Q: What does DFT (r2SCAN) give for a dilute Mg solute in MoSi (P4/nmm)?
A: The heat of solution of Mg is 1.27 eV, the heat of solution of Mg at saturation is 1.30 eV and the change of volume by one atom of Mg is 4.6 Å³.